Crystal; Symmetry; Case; Method; Magnetic moment [Bohr magnetons per atom]
Sc2MnTeO8; Cmmm; spins alternating (001) planes; PBEsol+SOC; 0.00